Calculated properties

r²SCAN with spin–orbit coupling predicts that electrons in tetragonal SrZrO3 (space group I4/mcm) has a Seebeck coefficient at 900 K and a carrier concentration of 1e+18 cm⁻³ of -709 μV/K, a Seebeck coefficient at 900 K and a carrier concentration of 1e+19 cm⁻³ of -511 μV/K, a Seebeck coefficient at 900 K and a carrier concentration of 1e+20 cm⁻³ of -316 μV/K and a Seebeck coefficient at 900 K and a carrier concentration of 1e+21 cm⁻³ of -142 μV/K.
r²SCAN with spin–orbit coupling predicts that holes in Ba3GeO5 (space group I4/mcm) has a Seebeck coefficient at 900 K and a carrier concentration of 1e+18 cm⁻³ of 824 μV/K, a Seebeck coefficient at 900 K and a carrier concentration of 1e+19 cm⁻³ of 626 μV/K, a Seebeck coefficient at 900 K and a carrier concentration of 1e+20 cm⁻³ of 427 μV/K and a Seebeck coefficient at 900 K and a carrier concentration of 1e+21 cm⁻³ of 226 μV/K.